First-principles data

Crystal  Space group  Functional  Bulk modulus B$_0$ [GPa]
YZrFe$_6$B$_4$  Pmmm  r2SCAN  191